Relaxed structures from a DFT study of Ta on Hf's site near the interface of amorphous HfO2 on amorphous SiO2

They can include metastable forms and reference structures, such as a clean host or a free molecule. Learned potentials proposed many of the starting structures, and made any amorphous part.

A periodic cell (Hf39O150Si35Ta, charge -3), relaxed in r2SCAN:
225
Lattice="11 0 0 0 11 0 0 0 24.3671" pbc="T T T"
O 7.024 3.649 0.02
O 5.258 10.193 -0.002
Si 7.992 2.344 0.171
Hf 8.041 7.301 0.176
O 0.691 8.753 0.327
O 1.186 3.228 0.5
Ta 3.429 10.649 0.619
Hf 4.274 7.493 0.845
O 7.059 1.22 0.926
O 9.315 2.763 1.032
Hf 10.6 4.59 1.133
O 6.196 7.946 1.177
Hf 10.839 10.324 1.23
O 1.696 0.193 1.305
O 8.734 5.749 1.398
O 9.035 8.691 1.364
Hf 7.301 10.064 1.491
O 4.091 1.079 1.881
O 3.189 8.985 1.912
O 9.094 0.111 1.963
Hf 2.325 2.191 2.022
O 0.659 5.908 2.168
O 3.485 6.558 2.432
O 4.332 3.428 2.575
Hf 5.733 1.95 2.756
O 0.249 1.605 2.883
O 7.446 3.05 2.929
O 0.292 9.16 2.903
O 5.832 10.757 2.873
Hf 9.292 1.904 3.067
O 9.889 4.103 3.206
Hf 7.998 4.989 3.227
Hf 1.725 7.594 3.189
O 7.577 9.14 3.293
O 1.759 3.605 3.359
Hf 9.452 8.392 3.435
Hf 3.653 10.412 3.41
O 6.059 5.561 3.593
Hf 4.098 5.082 3.722
O 2.557 1.016 3.865
Hf 0.502 5.053 4.241
O 8.171 0.619 4.301
O 8.418 6.726 4.363
O 10.979 7.134 4.357
O 2.737 8.763 4.533
O 2.322 6.014 4.637
O 5.499 1.684 4.707
Hf 6.656 10.155 4.802
Hf 1.118 2.053 4.888
O 9.967 2.277 5.156
O 4.67 10.197 5.151
O 9.312 9.178 5.341
O 3.951 3.895 5.385
O 7.673 4.424 5.42
O 6.193 8.251 5.439
O 0.306 0.194 5.598
O 4.592 6.332 5.587
Hf 6.647 6.295 5.585
O 1.334 3.837 5.838
Hf 9.211 0.352 6.021
O 10.209 5.258 5.985
Hf 9.858 7.275 6.118
Hf 4.162 8.383 6.098
Hf 4.482 2.194 6.332
Hf 9.115 3.622 6.524
O 2.463 1.611 6.572
Hf 2.731 5.179 6.555
O 7.296 10.67 6.67
O 8.071 6.758 7.07
O 0.459 8.079 7.123
Hf 0.856 10.113 7.121
O 8.392 1.834 7.152
O 2.792 9.716 7.343
O 4.902 0.549 7.538
O 3.166 7.037 7.457
O 5.931 2.877 7.631
O 9.847 10.359 7.734
O 5.092 8.754 7.902
O 0.012 3.038 8.03
O 3.421 3.689 7.983
O 1.232 5.532 8.052
Hf 6.802 0.961 8.195
O 5.786 5.754 8.181
Hf 1.85 2.252 8.395
O 8.814 4.249 8.457
O 0.937 0.433 8.651
Hf 1.661 7.442 8.763
Hf 7.772 6.003 8.932
Hf 4.008 10.341 8.919
Hf 5.101 4.006 9.235
Hf 10.815 4.633 9.226
Hf 4.894 7.367 9.321
O 9.744 6.467 9.358
O 3.316 1.28 9.492
O 0.402 8.935 9.645
O 6.106 10.438 9.594
O 8.432 1.079 9.652
O 3.175 8.499 9.673
Hf 10.147 10.76 9.691
O 6.932 7.581 9.832
O 3.766 5.806 9.954
O 5.949 2.181 10.087
O 6.9 4.584 10.21
O 1.389 3.57 10.29
O 1.065 6.304 10.518
Hf 7.967 2.867 10.57
O 9.052 9.267 10.66
O 9.824 3.681 10.897
Hf 10.395 7.66 10.915
O 3.985 3.65 11.035
Hf 7.05 9.351 10.963
O 10.846 0.894 11.116
Hf 4.194 1.674 11.344
O 5.118 8.324 11.314
O 3.883 10.586 11.263
Hf 2.572 5.08 11.416
Hf 0.282 2.616 11.838
O 8.977 6.634 11.995
Si 4.157 9.302 12.191
O 7.286 10.842 12.229
O 2.362 1.868 12.332
O 7.82 2.397 12.447
O 0.318 7.929 12.626
O 5.376 1.558 12.92
O 0.991 4.357 12.97
O 3.449 5.911 13.021
O 7.226 8.203 13.03
O 2.881 8.7 12.991
Si 6.935 1.173 13.054
Si 8.368 7.072 13.388
O 5.145 9.733 13.446
Si 1.812 1.423 13.813
O 0.299 1.943 13.759
O 1.869 10.847 14.004
O 7.678 5.879 14.239
Si 0.014 7.611 14.16
Si 6.115 8.677 14.167
O 9.599 4.138 14.282
Si 2.25 9.344 14.348
Si 0.201 4.551 14.403
Si 4.282 6.042 14.378
O 9.416 7.825 14.386
O 5.318 7.31 14.466
O 7.321 0.946 14.619
O 5.038 4.614 14.62
O 0.36 6.133 14.67
O 2.771 2.127 14.894
O 0.957 8.623 14.988
Si 8.38 4.753 15.171
O 6.985 9.403 15.335
O 3.351 9.322 15.531
O 7.19 3.812 15.789
O 0.683 3.882 15.801
O 3.415 6.268 15.756
Si 7.619 10.87 15.756
Si 5.569 3.902 15.978
O 9.197 10.956 16.163
O 4.918 2.439 16.282
Si 3.363 1.988 16.381
O 9.145 5.418 16.431
O 3.054 0.514 16.944
O 0.292 1.438 16.854
Si 3.345 9.939 17.014
O 6.905 0.276 17.148
Si 0.87 2.959 17.102
O 5.016 4.804 17.232
Si 4.129 6.176 17.213
Si 9.959 0.678 17.407
O 2.475 2.935 17.358
O 5.218 7.338 17.498
O 4.802 9.844 17.597
Si 8.908 5.745 17.984
O 2.384 9.071 17.975
O 7.545 6.532 18.13
O 9.123 1.853 18.186
Si 6.149 10.361 18.222
O 3.003 6.442 18.347
O 0.139 3.493 18.454
O 10.125 6.645 18.518
O 10.244 10.551 18.533
Si 6.385 7.491 18.607
O 6.956 9.004 18.588
O 8.706 4.378 18.808
Si 9.668 3.119 19.057
Si 2.572 7.863 19.052
O 5.837 0.231 19.529
O 1.177 7.634 19.76
Si 10.631 7.271 19.92
O 5.903 7.058 20.09
Si 9.78 10.246 20.068
O 3.662 8.334 20.163
O 9.857 8.648 20.282
O 8.258 10.701 20.347
Si 6.902 0.487 20.71
O 9.642 2.837 20.654
O 7.16 2.066 20.785
O 10.691 0.128 21.049
O 10.416 6.164 21.072
Si 4.708 7.51 21.101
Si 8.332 2.815 21.62
O 3.908 6.223 21.652
O 7.809 4.297 21.962
O 6.253 10.954 22.074
O 5.38 8.464 22.239
Si 0.445 0.269 22.482
O 1.151 1.753 22.486
O 1.47 9.987 22.451
O 5.219 4.191 22.581
O 1.104 7.277 22.633
O 2.616 4.006 22.7
Si 10.668 6.475 22.666
Si 3.862 5.057 22.809
O 8.511 1.998 23.014
Si 6.091 9.688 23.047
Si 6.69 4.608 23.111
O 9.449 7.373 23.18
Si 1.579 8.636 23.374
Si 2.009 2.705 23.496
O 6.766 6.142 23.504
O 10.732 5.167 23.6
O 10.521 0.125 23.776
O 3.149 8.615 23.811
O 7.489 9.308 23.76
O 3.115 1.801 24.241
O 3.902 5.826 24.213

A periodic cell (Hf39O150Si35Ta, charge -2, net moment 1 μB), relaxed in r2SCAN:
225
Lattice="11 0 0 0 11 0 0 0 24.3671" pbc="T T T"
O 7.023 3.643 0.033
Hf 8.043 7.316 0.125
O 5.291 10.046 0.085
Si 7.997 2.337 0.168
Ta 3.265 10.719 0.234
O 0.749 8.601 0.466
O 1.159 3.32 0.562
O 7.05 1.199 0.901
Hf 4.352 7.621 0.92
O 9.307 2.78 1.043
Hf 10.584 4.636 1.145
O 1.495 0.332 1.201
Hf 10.809 10.256 1.212
O 6.3 7.905 1.263
O 8.696 5.772 1.413
O 9.04 8.673 1.384
Hf 7.269 10.029 1.475
O 3.971 0.816 1.855
O 3.332 9.182 1.923
O 9.113 0.125 1.969
Hf 2.267 2.114 2.024
O 0.635 5.906 2.263
O 4.285 3.311 2.406
O 3.451 6.652 2.466
Hf 5.689 1.883 2.655
O 7.402 2.968 2.929
O 0.235 9.114 2.94
O 5.823 10.739 2.902
O 0.258 1.754 2.958
Hf 9.277 1.893 3.075
O 9.819 4.139 3.192
Hf 7.883 4.942 3.153
Hf 1.678 7.616 3.218
O 7.579 9.149 3.304
O 1.925 3.697 3.354
Hf 9.381 8.294 3.42
Hf 3.672 10.447 3.493
Hf 3.898 4.942 3.586
O 5.941 5.436 3.584
O 2.527 1.019 3.887
O 8.32 6.657 4.245
O 8.175 0.582 4.324
Hf 0.465 4.954 4.293
O 10.905 7.11 4.422
O 2.717 8.775 4.52
O 5.39 1.663 4.609
O 2.232 6.026 4.63
Hf 6.662 10.129 4.82
Hf 1.087 2.092 4.927
O 9.912 2.27 5.186
O 4.667 10.193 5.204
O 3.997 3.927 5.346
O 9.3 9.08 5.323
O 7.631 4.412 5.385
O 6.167 8.21 5.412
Hf 6.539 6.243 5.549
O 0.282 0.207 5.623
O 4.511 6.347 5.604
O 1.401 3.898 5.874
Hf 9.196 0.363 6.049
O 10.203 5.264 6.032
Hf 4.14 8.382 6.122
Hf 9.86 7.273 6.211
Hf 4.479 2.195 6.308
Hf 9.059 3.627 6.516
O 2.48 1.635 6.585
Hf 2.81 5.197 6.575
O 7.293 10.658 6.681
O 8.032 6.742 7.004
O 0.465 8.066 7.143
Hf 0.845 10.119 7.137
O 8.376 1.834 7.172
O 2.782 9.72 7.346
O 4.899 0.562 7.531
O 3.185 7.053 7.498
O 5.933 2.881 7.601
O 9.834 10.323 7.734
O 5.097 8.765 7.893
O 0.018 3.041 8
O 3.444 3.708 7.956
O 1.264 5.541 8.037
O 5.787 5.754 8.136
Hf 6.783 0.971 8.214
Hf 1.855 2.259 8.409
O 8.803 4.244 8.455
O 0.919 0.452 8.643
Hf 1.668 7.443 8.793
Hf 7.767 6.014 8.899
Hf 4.011 10.349 8.924
Hf 5.115 4.004 9.232
Hf 10.825 4.633 9.19
O 9.764 6.499 9.251
Hf 4.892 7.37 9.312
O 3.323 1.285 9.49
O 0.411 8.942 9.639
O 6.098 10.444 9.594
O 8.437 1.088 9.653
O 3.183 8.511 9.68
Hf 10.133 10.767 9.698
O 6.937 7.586 9.8
O 3.774 5.806 9.946
O 5.965 2.189 10.061
O 6.9 4.604 10.189
O 1.396 3.561 10.262
O 1.054 6.289 10.505
Hf 7.984 2.886 10.561
O 9.051 9.262 10.646
O 9.841 3.695 10.873
Hf 10.387 7.654 10.893
O 3.994 3.645 11.019
Hf 7.05 9.348 10.966
O 10.852 0.894 11.111
O 5.127 8.32 11.296
O 3.891 10.586 11.256
Hf 4.201 1.67 11.355
Hf 2.578 5.071 11.414
Hf 0.287 2.616 11.834
O 8.968 6.626 11.947
Si 4.168 9.298 12.182
O 7.314 10.851 12.204
O 2.371 1.87 12.321
O 7.843 2.405 12.434
O 0.323 7.919 12.591
O 5.407 1.56 12.906
Si 6.968 1.174 13.046
O 1.009 4.348 12.958
O 3.455 5.908 13
O 7.243 8.204 13.008
O 2.901 8.694 12.991
Si 8.379 7.06 13.357
O 5.171 9.732 13.421
O 0.307 1.927 13.743
Si 1.825 1.421 13.808
O 1.918 10.848 14.002
Si 0.037 7.608 14.133
O 7.689 5.868 14.205
Si 6.131 8.669 14.152
O 9.617 4.144 14.254
O 9.435 7.806 14.348
Si 0.217 4.551 14.395
Si 4.292 6.037 14.358
O 5.332 7.303 14.43
Si 2.284 9.342 14.354
O 7.365 0.927 14.604
O 5.045 4.608 14.592
O 0.391 6.133 14.649
O 2.775 2.147 14.88
O 0.974 8.626 14.96
Si 8.389 4.744 15.144
O 6.992 9.39 15.325
O 3.388 9.311 15.538
O 7.199 3.796 15.748
O 3.432 6.272 15.735
O 0.683 3.873 15.792
Si 7.621 10.857 15.761
Si 5.58 3.9 15.952
O 9.188 10.914 16.21
O 4.923 2.443 16.265
Si 3.37 1.992 16.367
O 9.138 5.402 16.415
O 0.285 1.427 16.845
O 3.073 0.511 16.911
Si 3.358 9.938 17.023
O 6.861 0.272 17.125
Si 0.869 2.946 17.093
O 5.042 4.812 17.204
Si 4.161 6.188 17.187
Si 9.97 0.657 17.43
O 2.473 2.924 17.351
O 5.258 7.349 17.447
O 4.778 9.845 17.699
Si 8.907 5.711 17.973
O 2.369 9.071 17.955
O 7.561 6.519 18.145
O 9.118 1.825 18.199
Si 6.167 10.352 18.238
O 3.048 6.456 18.331
O 0.133 3.477 18.446
O 10.145 6.577 18.512
Si 6.402 7.493 18.586
O 6.999 9 18.564
O 10.294 10.566 18.581
O 8.691 4.345 18.796
Si 2.582 7.866 19.031
Si 9.666 3.098 19.053
O 5.934 0.188 19.578
O 1.185 7.609 19.723
Si 10.647 7.233 19.895
O 5.875 7.065 20.055
Si 9.863 10.209 20.112
O 3.64 8.35 20.167
O 9.853 8.602 20.245
O 8.382 10.738 20.479
O 9.655 2.826 20.657
Si 6.972 0.471 20.77
O 7.174 2.062 20.804
O 10.462 6.154 21.086
Si 4.707 7.535 21.09
O 10.921 10.939 21.092
Si 8.342 2.821 21.622
O 3.913 6.267 21.699
O 7.796 4.294 21.971
O 6.3 10.979 22.141
O 5.414 8.494 22.196
Si 0.431 0.302 22.588
O 0.996 1.844 22.61
O 5.184 4.213 22.64
O 1.067 7.483 22.553
Si 10.683 6.58 22.651
O 2.577 4.112 22.78
Si 3.864 5.136 22.886
O 1.698 10.234 22.883
O 8.546 2.016 23.022
Si 6.676 4.602 23.121
O 9.44 7.456 23.124
Si 6.084 9.69 23.076
Si 1.939 2.812 23.542
O 6.783 6.139 23.5
Si 1.628 8.654 23.504
O 10.782 5.329 23.67
O 10.373 10.95 23.723
O 3.216 8.572 23.817
O 7.502 9.288 23.771
O 3.054 1.861 24.218
O 3.958 5.919 24.285

A periodic cell (Hf39O150Si35Ta, charge -1), relaxed in r2SCAN:
225
Lattice="11 0 0 0 11 0 0 0 24.3671" pbc="T T T"
O 6.966 3.617 0.034
Ta 3.084 10.707 0.117
Si 7.962 2.334 0.165
Hf 7.812 7.336 0.2
O 1.181 3.443 0.6
O 6.997 1.219 0.913
Hf 4.123 7.558 0.886
O 9.261 2.764 1.083
O 1.848 7.443 1.082
Hf 10.507 4.578 1.176
O 6.061 8.07 1.171
O 1.68 0.468 1.3
O 8.954 8.656 1.345
Hf 10.891 10.586 1.413
Hf 7.271 10.071 1.496
O 8.588 5.859 1.582
O 4.04 0.909 1.774
O 3.457 9.412 1.762
O 8.988 0.121 1.935
Hf 2.445 2.278 1.968
O 0.553 5.717 2.39
O 4.198 3.405 2.52
Hf 5.659 1.903 2.649
O 3.639 6.702 2.65
O 0.215 9.006 2.718
O 5.839 10.754 2.919
O 0.025 1.151 3.002
O 7.326 3.012 2.967
Hf 9.175 1.844 3.128
Hf 1.648 7.5 3.116
O 9.761 4.032 3.269
Hf 7.901 4.946 3.293
Hf 9.345 8.215 3.324
O 7.534 9.054 3.293
O 1.421 3.353 3.378
Hf 3.729 10.462 3.435
Hf 4.074 5.085 3.749
O 2.588 1.044 3.837
O 6.023 5.481 3.757
O 8.12 0.553 4.344
Hf 0.367 4.915 4.347
O 8.381 6.646 4.399
O 10.918 7.081 4.376
O 2.752 8.747 4.371
O 5.339 1.649 4.592
O 2.188 5.873 4.6
Hf 6.652 10.02 4.833
Hf 1.117 1.879 4.914
O 9.979 2.245 5.175
O 9.309 9.091 5.229
O 4.669 10.138 5.19
O 3.874 3.819 5.352
O 6.118 8.109 5.443
O 7.667 4.386 5.527
O 4.467 6.224 5.617
O 0.291 0.082 5.665
O 1.262 3.767 5.824
Hf 6.539 6.174 5.787
Hf 9.2 0.267 6.031
O 10.19 5.26 6.057
Hf 9.815 7.276 6.148
Hf 4.073 8.325 6.065
Hf 4.443 2.119 6.298
O 2.425 1.554 6.582
Hf 9.13 3.543 6.602
Hf 2.722 5.087 6.58
O 7.295 10.575 6.674
O 8.371 1.762 7.136
O 8.074 6.798 7.097
O 0.437 7.981 7.121
Hf 0.811 10.017 7.222
O 2.763 9.661 7.325
O 3.097 6.983 7.404
O 4.889 0.487 7.515
O 5.904 2.816 7.566
O 9.786 10.262 7.743
O 3.406 3.626 7.943
O 5.058 8.672 7.858
O 10.983 2.993 8.02
O 5.854 5.721 8.025
O 1.247 5.441 8.052
Hf 6.77 0.91 8.195
Hf 1.828 2.19 8.447
O 8.79 4.173 8.518
O 0.873 0.412 8.675
Hf 1.661 7.359 8.774
Hf 7.808 5.988 8.949
Hf 4.015 10.276 8.911
Hf 5.114 3.945 9.197
Hf 10.825 4.573 9.257
O 9.786 6.42 9.321
Hf 4.906 7.32 9.314
O 3.314 1.211 9.474
O 8.433 1.067 9.627
O 3.185 8.423 9.65
O 0.422 8.895 9.568
O 6.094 10.376 9.568
Hf 10.085 10.755 9.712
O 6.936 7.534 9.817
O 3.806 5.727 9.88
O 5.968 2.143 10.021
O 6.856 4.583 10.177
O 1.396 3.485 10.267
Hf 7.983 2.874 10.53
O 1.093 6.241 10.52
O 9.058 9.21 10.633
O 9.848 3.645 10.91
Hf 10.433 7.643 10.908
O 4.005 3.583 10.977
Hf 7.056 9.305 10.976
O 10.826 0.845 11.14
O 3.889 10.526 11.242
Hf 4.209 1.61 11.345
O 5.127 8.272 11.285
Hf 2.609 5.01 11.415
Hf 0.292 2.557 11.88
O 9.048 6.603 11.985
O 7.354 10.85 12.135
Si 4.194 9.258 12.191
O 2.394 1.849 12.319
O 7.844 2.406 12.4
O 0.369 8.007 12.576
O 5.432 1.511 12.879
O 1.04 4.32 12.944
Si 7.003 1.153 13.011
O 3.514 5.856 12.966
O 7.293 8.186 12.982
O 2.962 8.649 13.041
Si 8.446 7.071 13.382
O 5.238 9.717 13.384
Si 1.891 1.416 13.832
O 0.356 1.876 13.772
O 2.053 10.848 14.015
Si 0.092 7.665 14.119
Si 6.184 8.652 14.136
O 9.665 4.166 14.284
O 7.761 5.91 14.269
Si 4.342 6.019 14.336
O 9.494 7.864 14.344
Si 0.265 4.585 14.386
O 5.371 7.292 14.384
Si 2.369 9.338 14.398
O 7.468 0.892 14.541
O 5.114 4.607 14.593
O 0.446 6.172 14.575
O 2.83 2.191 14.874
O 1.03 8.655 14.975
Si 8.459 4.779 15.205
O 7.064 9.365 15.293
O 3.463 9.304 15.588
O 3.471 6.279 15.698
Si 7.665 10.847 15.734
O 7.26 3.837 15.799
O 0.761 3.934 15.778
Si 5.634 3.931 15.979
O 4.962 2.482 16.288
O 9.195 10.92 16.296
Si 3.408 2.028 16.373
O 9.239 5.433 16.464
O 0.288 1.502 16.811
O 3.095 0.536 16.88
O 6.775 0.289 16.995
Si 0.9 3.003 17.087
Si 3.362 9.966 17.062
O 5.08 4.864 17.205
Si 4.197 6.238 17.158
O 2.502 2.949 17.357
O 5.296 7.405 17.396
Si 10.018 0.712 17.462
O 4.733 9.884 17.834
Si 8.957 5.772 18.016
O 2.325 9.106 17.954
O 7.607 6.591 18.095
O 9.15 1.87 18.233
Si 6.175 10.413 18.192
O 3.076 6.515 18.291
O 0.154 3.54 18.431
Si 6.44 7.559 18.538
O 7.028 9.072 18.514
O 10.166 6.632 18.628
O 10.466 10.678 18.626
O 8.711 4.402 18.827
Si 2.6 7.905 19.024
Si 9.698 3.159 19.07
O 6.057 0.348 19.47
O 1.263 7.595 19.81
O 5.919 7.132 20.012
Si 10.706 7.311 19.99
O 3.686 8.411 20.116
Si 10.005 10.325 20.152
O 9.971 8.719 20.295
O 8.511 10.871 20.412
Si 7.094 0.587 20.663
O 9.72 2.921 20.684
O 7.255 2.178 20.771
Si 4.743 7.6 21.04
O 0.013 0.037 21.196
O 10.514 6.295 21.23
Si 8.403 2.9 21.642
O 3.962 6.33 21.661
O 6.412 0.034 21.99
O 7.83 4.354 22.036
O 5.425 8.56 22.155
Si 0.57 0.538 22.635
O 0.846 2.163 22.623
O 5.165 4.194 22.56
O 2.534 4.243 22.706
Si 3.88 5.17 22.804
Si 10.456 6.71 22.802
O 2.073 10.918 22.869
O 8.559 2.046 23.033
Si 6.01 9.84 22.962
Si 6.632 4.581 23.123
O 9.074 7.445 23.088
O 0.698 7.733 23.066
Si 1.914 2.985 23.522
O 6.635 6.091 23.596
O 3.122 8.693 23.742
O 10.549 5.416 23.79
O 10.61 0.108 23.854
O 7.307 9.43 23.855
O 4.962 10.493 24.011
O 3.045 2.034 24.207
O 3.948 5.868 24.246
Si 1.517 8.501 24.241

A periodic cell (Hf39O150Si35Ta, charge -1), relaxed in r2SCAN:
225
Lattice="11 0 0 0 11 0 0 0 24.3671" pbc="T T T"
O 6.997 3.645 0.053
Si 7.996 2.366 0.185
Hf 7.928 7.33 0.202
Ta 3.415 10.901 0.359
O 1.171 3.326 0.515
Hf 4.296 7.436 0.804
O 0.887 8.674 0.782
O 7.051 1.242 0.935
O 9.302 2.812 1.076
Hf 10.578 4.644 1.148
O 6.182 8.031 1.209
O 1.797 0.316 1.422
O 8.967 8.666 1.42
O 8.667 5.814 1.485
Hf 7.288 10.092 1.496
Hf 10.913 10.549 1.501
O 4.126 1.122 1.801
O 3.252 9.045 1.784
O 9.032 0.138 1.999
Hf 2.405 2.311 2.021
O 0.644 5.93 2.229
O 3.418 6.597 2.4
O 4.208 3.456 2.611
Hf 5.703 1.985 2.759
O 5.799 10.806 2.843
O 0.115 1.355 2.902
Hf 1.637 7.76 2.934
O 7.388 3.095 2.957
Hf 9.216 1.922 3.098
O 0.155 9.268 3.058
O 9.829 4.169 3.221
Hf 3.646 10.471 3.22
O 1.482 3.528 3.33
Hf 7.921 5.026 3.251
O 7.515 9.203 3.348
Hf 9.329 8.368 3.422
O 6.014 5.603 3.648
Hf 4.041 5.178 3.721
O 2.597 1.129 3.838
O 8.112 0.659 4.325
Hf 0.421 5.077 4.293
O 10.901 7.153 4.331
O 8.347 6.749 4.362
O 2.678 8.745 4.358
O 2.22 5.989 4.595
O 5.484 1.675 4.702
Hf 6.547 10.207 4.816
Hf 1.123 1.994 4.901
O 4.554 10.207 5.05
O 9.973 2.33 5.125
O 3.897 3.898 5.339
O 9.316 9.163 5.328
O 6.095 8.257 5.426
O 7.656 4.483 5.455
O 0.274 0.203 5.627
O 4.489 6.326 5.567
Hf 6.551 6.319 5.692
O 1.261 3.878 5.774
Hf 9.175 0.351 6.018
O 10.196 5.33 5.999
Hf 4.043 8.423 6.025
Hf 9.836 7.33 6.163
Hf 4.439 2.201 6.314
Hf 9.109 3.633 6.538
O 2.408 1.646 6.57
Hf 2.733 5.167 6.558
O 7.272 10.673 6.659
O 8.366 1.853 7.12
O 8.062 6.856 7.061
O 0.447 8.065 7.118
Hf 0.81 10.109 7.156
O 2.756 9.737 7.288
O 3.115 7.047 7.404
O 4.878 0.549 7.49
O 5.897 2.884 7.59
O 9.798 10.361 7.729
O 5.041 8.756 7.832
O 3.401 3.693 7.935
O 10.998 3.054 7.986
O 1.236 5.516 8.016
O 5.827 5.785 8.038
Hf 6.766 0.986 8.189
Hf 1.823 2.247 8.449
O 8.803 4.264 8.449
O 0.901 0.449 8.655
Hf 1.651 7.429 8.76
Hf 7.786 6.041 8.919
Hf 4.002 10.341 8.893
Hf 5.102 4.013 9.209
Hf 10.814 4.634 9.217
O 9.774 6.492 9.278
Hf 4.889 7.383 9.267
O 3.325 1.279 9.471
O 8.419 1.116 9.62
O 3.167 8.498 9.626
O 0.401 8.947 9.588
O 6.078 10.443 9.555
Hf 10.097 10.784 9.697
O 6.917 7.599 9.783
O 3.793 5.793 9.887
O 5.954 2.201 10.041
O 6.873 4.623 10.159
O 1.385 3.545 10.253
O 1.069 6.287 10.487
Hf 7.966 2.901 10.551
O 9.041 9.263 10.63
O 9.83 3.695 10.873
Hf 10.404 7.678 10.891
O 3.987 3.641 10.988
Hf 7.033 9.356 10.953
O 10.828 0.907 11.103
O 3.877 10.583 11.245
O 5.108 8.328 11.265
Hf 4.201 1.663 11.35
Hf 2.589 5.072 11.399
Hf 0.276 2.615 11.857
O 8.993 6.634 11.934
O 7.32 10.881 12.145
Si 4.172 9.304 12.181
O 2.373 1.879 12.313
O 7.837 2.428 12.42
O 0.351 7.955 12.575
O 5.416 1.557 12.896
O 1.018 4.355 12.944
Si 6.982 1.179 13.03
O 3.47 5.912 12.967
O 7.259 8.212 12.972
O 2.933 8.692 13.023
Si 8.402 7.077 13.342
O 5.205 9.742 13.395
O 0.319 1.908 13.745
Si 1.847 1.431 13.812
O 1.987 10.862 14.011
Si 0.06 7.643 14.119
Si 6.154 8.67 14.13
O 9.631 4.168 14.237
O 7.71 5.894 14.198
Si 4.302 6.047 14.333
O 9.456 7.839 14.322
Si 0.229 4.581 14.385
O 5.345 7.309 14.389
Si 2.325 9.354 14.386
O 7.443 0.9 14.562
O 5.049 4.617 14.571
O 0.41 6.163 14.622
O 2.781 2.184 14.877
O 0.992 8.654 14.959
Si 8.4 4.76 15.135
O 7.029 9.372 15.299
O 3.413 9.317 15.587
O 7.204 3.811 15.724
O 3.444 6.3 15.707
O 0.692 3.9 15.778
Si 7.632 10.847 15.75
Si 5.586 3.925 15.941
O 4.918 2.478 16.27
O 9.162 10.896 16.318
Si 3.367 2.021 16.369
O 9.147 5.407 16.413
O 0.257 1.466 16.841
O 3.07 0.533 16.899
O 6.752 0.283 17.025
Si 0.858 2.978 17.087
Si 3.337 9.961 17.069
O 5.064 4.86 17.181
Si 4.181 6.235 17.158
O 2.461 2.943 17.352
O 5.284 7.399 17.401
Si 9.982 0.681 17.489
O 4.709 9.879 17.848
Si 8.915 5.731 17.969
O 2.322 9.094 17.982
O 7.599 6.59 18.127
Si 6.149 10.404 18.219
O 9.111 1.839 18.255
O 3.071 6.5 18.307
O 0.117 3.518 18.433
O 10.179 6.557 18.516
O 6.996 9.061 18.549
Si 6.416 7.544 18.554
O 10.411 10.652 18.669
O 8.669 4.37 18.8
Si 2.574 7.88 19.043
Si 9.663 3.139 19.07
O 6.038 0.324 19.514
O 1.202 7.577 19.772
Si 10.652 7.229 19.901
O 5.875 7.091 20.013
O 3.628 8.349 20.19
O 9.847 8.603 20.203
Si 9.932 10.212 20.165
O 8.47 10.812 20.496
Si 7.056 0.551 20.725
O 9.699 2.903 20.685
O 7.232 2.14 20.836
O 10.431 6.176 21.112
Si 4.715 7.523 21.072
O 10.977 10.783 21.266
Si 8.396 2.893 21.662
O 3.965 6.235 21.697
O 6.338 10.991 22.047
O 7.853 4.363 22.051
O 5.445 8.481 22.176
O 5.224 4.144 22.547
O 1.052 1.788 22.602
Si 0.514 0.243 22.719
O 2.575 4.065 22.653
Si 10.507 6.635 22.675
O 0.762 7.679 22.703
Si 3.892 5.045 22.819
Si 6.109 9.718 22.982
O 8.587 2.055 23.053
Si 6.657 4.603 23.142
O 9.168 7.395 23.072
O 1.786 10.21 23.135
Si 1.951 2.818 23.485
O 6.637 6.122 23.618
O 10.688 5.394 23.711
O 3.141 8.163 23.711
Si 1.606 8.618 23.696
O 7.452 9.369 23.812
O 10.515 0.031 23.942
O 3.101 1.931 24.207
O 5.136 10.205 24.204
O 3.956 5.651 24.301
